Compound  Space group  System  Functional  Remark  Static k value  lab value
3R-molybdenum disulfide  -  -3% biaxial strain in (0001), no Poisson relaxation  PBE+D3(BJ)  -  13.3  unstrained MoS2 (2H, P63/mmc): static permittivity 6.28 (single crystal, along c, 298 K, derived from single-oscillator fit, infrared reflectance)
SnZnS<sub>2</sub>  Cm  -  PBE+D3(BJ)  -  20.1  -
spinel Y<sub>2</sub>CdS<sub>4</sub>  -  under 1 GPa pressure  r2SCAN+D3(BJ)-ATM  -  12.6  -
MgZn<sub>2</sub>O<sub>3</sub>  Imm2  -  PBEsol  -  8.2  -
wurtzite zinc telluride  P6<sub>3</sub>mc  +0.8% biaxial strain parallel to (0001)  PBE  doubtful  11.8  unstrained ZnTe (cubic, F-43m): static permittivity 10.4 (300 K)
Ga<sub>3</sub>AlO<sub>6</sub>  R3  -  PBEsol  -  13.8  -
GaAlN<sub>2</sub>  P3m1  +2% biaxial strain parallel to (0001)  PBEsol  -  9.9  -
lanthanum lutetium oxide  P3m1  +2% strain along [0001], no Poisson relaxation  PBEsol  -  22.7  unstrained LaLuO3 (perovskite, Pnma): static permittivity 22 (single crystal)
PbGe<sub>2</sub>Si<sub>3</sub>N<sub>8</sub>  Pm  -  PBEsol  -  13.7  -
normal spinel magnesium aluminate  -  -0.5% biaxial strain parallel to (001)  PBEsol  -  8.1  unstrained MgAl2O4 (spinel, Fd-3m): static permittivity 8.3 (single crystal, 298 K)
GeSiO<sub>4</sub>  Cmmm  shear strain of +4.5% between the [010] and [100] directions  PBE  -  13.5  -
CuSbOS  R3m  under 8 GPa pressure  PBE  -  23.6  -
ZrSi5N8  I-4  -  PBE  -  13.0  -
WMoS3Se  P3m1  -4.5% uniaxial strain along [0001], other dimensions held  PBE+D3(BJ)  doubtful  14.1  -
silver bifluoride  R-3m  under 4 GPa pressure  PBEsol  -  8.7  -
cubic strontium fluoride  Fm-3m  -2.25% biaxial strain in (001), no Poisson relaxation  PBEsol  -  6.4  unstrained SrF2 (fluorite, Fm-3m): static permittivity 6.5 (298 K)
SrCdF<sub>4</sub>  P4/mmm  -  PBEsol  -  8.5  -
CuAlTi<sub>2</sub>O<sub>6</sub>  R3  -1.2% biaxial strain parallel to (0001)  PBEsol  doubtful  26.8  -
NaMgP  P6<sub>3</sub>mc  +2.25% biaxial strain in (0001), no Poisson relaxation  LDA  doubtful  11.6  -
antifluorite lithium telluride  -  [001] axis strained uniaxially by -1.5%  PBEsol  -  8.3  -
GaInO3  R3c  on the lattice of ScInO3  PBEsol  doubtful  22.1  -
YLuO3  P3m1  +3.6% biaxial strain in the (0001) plane, other dimensions held  PBE  -  34.2  -
Sc<sub>2</sub>H<sub>3</sub>Br<sub>3</sub>  R32  -  PBE+D3(BJ)  -  11.3  -
Ba<sub>2</sub>ZrTiO<sub>6</sub>  Fm-3m  under 7.5 GPa pressure  PBE  -  77.0  -